Calculated properties

CH₂NCH₂ adsorbate on Si-terminated NiSi₂(111) bearing 7.8 O atoms nm⁻², 1.15 nm² cell by rev-vdW-DF2 (remark: the surface itself rearranges; the layer rearranges into a lower form than its reference; an adsorbed state may be short-lived; the layer has a lower arrangement that the search missed; the search may have missed a lower arrangement of the layer; may include a further rebuilding of the surface) => nearest surface Si distance from adsorbate C 1.95 Å, nearest surface Si distance from adsorbate N 1.75 Å, d(C–H) in the adsorbate 1.10 Å, longest carbon-nitrogen bond length in the adsorbate 1.46 Å